Simulation summary

At the r²SCAN with HSE06 band edges level, sulfur at the fluorine position in cubic BaSr<sub>3</sub>F<sub>8</sub> [Pm-3m] (in the growth that favours it most) (remark: further charges may be stable) shows a formation energy at the VBM for charge state +1 of -0.23 eV.

According to r²SCAN + spin-orbit coupling, electrons in monoclinic BaGeS<sub>2</sub> [P2<sub>1</sub>/c] has a maximum S²σ/τ at 300 K for abs(S) ≥ 100 μV/K of 10 ×10¹⁰ W/(m K² s).

According to r2SCAN, Fe3Co2Pt3 [Immm] has an asymmetry parameter of the electric field gradient at Co of 0.23.

According to r²SCAN+U, trigonal CeMoF<sub>6</sub> [P312] has a fluorine 2p occupation number per atom of 5.5 and an occupied F 2p band centre relative to the VBM of -5.57 eV.

At the r²SCAN + spin-orbit coupling level, tetragonal V<sub>5</sub>Cr<sub>4</sub>Mn [P4/mmm] shows a μ<sub>orb</sub> of Mn (spins ∥ c) of 0.011 μ_B and a local orbital moment on Mn for spin quantisation along the a axis of 0.011 μ_B.

According to r²SCAN + spin-orbit coupling, cubic FeRh<sub>7</sub> [Fm-3m] has a μ<sub>orb</sub> of Fe (spins ∥ c) of 0.057 μ_B and a local orbital moment on Fe for spin quantisation along the a axis of 0.063 μ_B.

According to r²SCAN with HSE06 band edges, chlorine at the oxygen position in rhombohedral ScInO<sub>3</sub> [R-3] has a number of unpaired electrons (q = -1) of 0.00.

At the r²SCAN with HSE06 band edges level, carbon at the oxygen position in yavapaiite-type BaGe(PO<sub>4</sub>)<sub>2</sub> (site 8j at 0.02 0.25 0.32) (remark: further charges may be stable) shows an E(4+/2+) - E<sub>VBM</sub> of 1.15 eV and an E<sub>CBM</sub> - E(4+/2+) of 5.39 eV.

At the r²SCAN + spin-orbit coupling level, tetragonal Ti<sub>4</sub>VGa<sub>3</sub> [I4/mcm] shows a MCA constant of -0.0084 MJ/m³ and an E<sub>MAE</sub> of -0.0066 meV per magnetic atom.

According to r²SCAN+rVV10, monoclinic AuGeTe [P2<sub>1</sub>/c] has a V<sub>zz</sub> at the Au nucleus of 21.3 ×10²¹ V/m², an asymmetry parameter of the electric field gradient at Au of 0.24, an Au quadrupolar coupling magnitude of 282 MHz and a highest-frequency Au NQR line of 143 MHz.

According to r2SCAN, orthorhombic HfZrCo [Fmmm] has a Weiss constant θ of -46 K and a velocity of the slowest spin waves of 50 km/s.

At the HSE06 + spin-orbit coupling level, electrons in jeremejevite (Al<sub>6</sub>(BO<sub>3</sub>)<sub>5</sub>F<sub>3</sub>) shows a Seebeck coefficient at 600 K and a carrier concentration of 1e+21 cm⁻³ of -21 uV/K.

According to r2SCAN, Rb3NiH5 [P4/mbm] has an energy above the hull (EAH) of 17 meV/atom.

According to r²SCAN+rVV10, monoclinic Ba<sub>4</sub>RhCu [P2/m] has a magnetization M of 0.00 Bohr magnetons per atom.

At the r2SCAN level, the 197Au Mössbauer spectrum of orthorhombic NiCu<sub>14</sub>Au [Amm2] shows an Au quadrupole splitting of -0.96 mm/s, a V<sub>zz</sub> at the Au nucleus of -8.70 ×10²¹ V/m² and an asymmetry parameter of the electric field gradient at Au of 0.47.

At the r²SCAN with HSE06 band edges level, sulfur at the nitrogen position in orthorhombic Zn<sub>2</sub>GaO<sub>2</sub>N [Cmc2<sub>1</sub>] (in equilibrium with the phases into which the crystal would decompose) (remark: further charges may be stable) shows a formation energy (E<sub>F</sub> = E<sub>g</sub>/2) of 0.27 eV.

At the r2SCAN level, hexagonal La<sub>2</sub>PtCuGe<sub>2</sub> [P-6m2] shows a V<sub>zz</sub> at the Pt nucleus of 34.5 ×10²¹ V/m² and an asymmetry parameter of the electric field gradient at Pt of 0.00.

At the HSE06 level, an interstitial boron atom in melt-quenched amorphous niobium-oxygen (28.6 at.% Nb and 71.4 at.% O) (mean over sites) (remark: this method failed its lab check; a learned potential made the glass; the carrier often lies away from the defect) shows an E(2+/1+) - E<sub>VBM</sub> of 3.90 eV, an E<sub>CBM</sub> - E(2+/1+) of 0.41 eV, an E(3+/1+) - E<sub>VBM</sub> of 3.81 eV and an E<sub>CBM</sub> - E(3+/1+) of 0.50 eV.

According to r²SCAN+rVV10, Ba6IrO2 [C2/m] has a DOS(E<sub>F</sub>) of 0.44 per eV per atom and a bare electronic specific heat coefficient γ of 9.45 mJ/(mol K²).

According to r2SCAN, Ca5Si2O8(SO4) [Pnma] (at 300 K) has a 50% quantile of the κ<sub>L</sub>-weighted phonon frequency distribution of 78 cm⁻¹.

At the r²SCAN+rVV10 level, hexagonal CaAuBi [P6<sub>3</sub>mc] shows an Au quadrupolar coupling magnitude of 71.5 MHz and a highest-frequency Au NQR line of 35.8 MHz.

At the r2SCAN level, UO2Cl2 [Pnma] (at 300 K) shows a phonon thermal conductivity along the a axis of 1.2 W m-1 K-1, a b-direction phonon thermal conductivity k<sub>ph</sub> of 3.0 W m-1 K-1 and a κ<sub>L</sub> along c of 1.3 W m-1 K-1.

At the r2SCAN level, monoclinic Ag<sub>2</sub>HgHF<sub>6</sub> [Pc] shows an average volume per atom of 14.6 A^3/atom.

At the r2SCAN level, monoclinic ScPt<sub>2</sub>Si<sub>2</sub> [C2/m] shows a V<sub>zz</sub> at the Pt nucleus of -6.33 ×10²¹ V/m² and an asymmetry parameter of the electric field gradient at Pt of 0.66.

According to r²SCAN+rVV10, Cs2Na2USe4 [C2/m] has an energy above the hull (EAH) of 34 meV/atom.

According to r²SCAN + spin-orbit coupling, holes in monoclinic C<sub>4</sub>H<sub>5</sub>LiO<sub>2</sub> [C2/c] has a Seebeck coefficient at 600 K and a carrier concentration of 1e+21 cm⁻³ of 116 uV/K.

According to HSE06 + spin-orbit coupling, holes in KNiIO6 [P312] (remark: The holes are so heavy that they may hop rather than move in bands, which the calculation assumes) has a Seebeck coefficient at 600 K and a carrier concentration of 1e+18 cm⁻³ of 895 uV/K, a Seebeck coefficient at 600 K and a carrier concentration of 1e+19 cm⁻³ of 696 uV/K, a Seebeck coefficient at 600 K and a carrier concentration of 1e+20 cm⁻³ of 498 uV/K and a Seebeck coefficient at 600 K and a carrier concentration of 1e+21 cm⁻³ of 300 uV/K.

At the r²SCAN + spin-orbit coupling level, tetragonal TiNi<sub>2</sub>Rh [P4/mmm] shows a MCA constant of -0.18 MJ/m³ and an E<sub>MAE</sub> of -0.027 meV per magnetic atom.

According to HSE06 + spin-orbit coupling, holes in BaReH9 [P63/mmc] has a max. power factor/τ (T = 600 K) of 13 ×10¹⁰ W/(m K² s).

According to r²SCAN+rVV10 with HSE06 band edges, the rhombohedral GeTe(11-20)/NbRuSb(110) interface (remark: this method missed its lab check) has a valence band offset of GeTe with respect to NbRuSb of 0.46 eV and a conduction band offset of GeTe with respect to NbRuSb of 0.07 eV.

According to r²SCAN+rVV10, orthorhombic BaAuPuTe<sub>3</sub> [Cmcm] has an Au quadrupolar coupling magnitude of 81.9 MHz and a highest-frequency Au NQR line of 44.9 MHz.

According to r2SCAN, the 193Ir Mössbauer spectrum of Mg2Ir2Zn [Immm] has an Ir quadrupole splitting of -4.67 mm/s, a V<sub>zz</sub> at the Ir nucleus of -28.5 ×10²¹ V/m² and an asymmetry parameter of the electric field gradient at Ir of 0.61.